{"compound": "CsRb2Au3As2", "space_group": "#12", "method": "AM05", "atomic volume [Å^3/atom]": 30.8}
{"compound": "Li4OBrCl", "space_group": "Cmcm", "method": "HSE06", "atomic volume [Å^3/atom]": 14.1}
{"compound": "Cu2InSeS2", "space_group": "#9", "method": "PET-OMAD-S (machine-learned potential)", "atomic volume [Å^3/atom]": 20.3}
{"compound": "Pb4Si4Ge5C3", "space_group": "#44", "method": "PET-MAD-S 1.6 (machine-learned potential)", "atomic volume [Å^3/atom]": 21.4}